{"compound": "HfO2", "space_group": "Pca21, orthorhombic", "system": "scandium-on-hafnium substitution adjacent to a magnesium-on-hafnium substitution", "method": "r2SCAN", "metastable double acceptor level (-/2-) above E_v [eV]": 0.90, "metastable triple acceptor level (2-/3-) above E_v [eV]": 0.71}